First-principles data

The (010) surface of Rb2ZnAsH (P21/m) (8.4 Å film) was studied in DFT-HSE06, where its calculated smallest direct gap equals 1.588 eV. HfAuN (11-20) (R-3m) (10.5 Å film) was studied in DFT-r2SCAN, where its calculated band gap equals 0.37 eV. Within DFT-PBEsol, an Al dopant on a Zn site (Al_Zn) (site 1 of 2) in MgBeZn2Te4 (P3m1) (1 in 8) (remark: doubtful) is found to have a net spin moment of the cell of 0.341 μB and a largest spin moment on one atom of 0.026 μB. beta-zinc molybdate (001) (9.7 Å film) was studied in DFT-HSE06, where its mean distance to the nearest neighbour equals 1.784 Å, its distance between the film's outermost nuclei equals 9.611 Å and its shortest distance between two atoms equals 1.742 Å. Within r2SCAN+SOC, a neutral Cu vacancy defect (Vac_Cu) in LiCu3TiTe4 (P-43m) (36-atom cell, from the pure elements) (remark: doubtful: it includes the strain energy of another functional's geometry) is found to have a formation energy of 0.75 eV. Within HISS, tin arsenide (10-10) (P63/mmc) (13.7 Å film) is found to have a calculated band gap of 0.00 eV. Within DFT-PBEsol, CeCoGe (100) (P4/nmm) (6.1 Å film) is found to have a work function of 2.83 eV. Within DFT-PBEsol, a Cd dopant on a Sb site (Cd_Sb) (4-fold site) in LaCu2Sb2 (Cmme) (1 in 12) is found to have a density of states within about 0.4 eV of the Fermi level of 0.289 states/eV per atom.